DFT results

Calculations on a 6-layer stack of BN in Ab Bc Ca Ab Bc Ab stacking (registry given bottom first, anions in caps) with optB86b-vdW (remark: not checked against measurements) yield a spacing between the facing atomic planes of layers 1 and 2 (from the bottom) of 3.259 Å, a spacing between the facing atomic planes of layers 2 and 3 (from the bottom) of 3.250 Å, a spacing between the facing atomic planes of layers 3 and 4 (from the bottom) of 3.249 Å, a spacing between the facing atomic planes of layers 4 and 5 (from the bottom) of 3.249 Å and a spacing between the facing atomic planes of layers 5 and 6 (from the bottom) of 3.258 Å.
Calculations on a 6-layer WS2 film with stacking AbA BcB CaC BcB AbA BcB, lettered from the bottom (registry given bottom first, anions in caps) with r2SCAN+rVV10 yield a spacing between the facing atomic planes of layers 1 and 2 (from the bottom) of 3.131 Å, a spacing between the facing atomic planes of layers 2 and 3 (from the bottom) of 3.120 Å, a spacing between the facing atomic planes of layers 3 and 4 (from the bottom) of 3.118 Å, a spacing between the facing atomic planes of layers 4 and 5 (from the bottom) of 3.120 Å and a spacing between the facing atomic planes of layers 5 and 6 (from the bottom) of 3.131 Å.